First-principles data

| formula | system | method | minimum Ni-Rh internuclear distance [Å] | Bader charge q_B of the Ni impurity [e] | grain boundary expansion relative to the clean boundary, measured along the boundary normal [Å] |
|---|---|---|---|---|---|
| Ni-decorated Σ5 (210)[001] symmetric tilt GB in face-centred cubic Rh | substituting for Rh, 3.1 solute atoms per nm² | r²SCAN | 2.32 | 0.18 | -0.13 |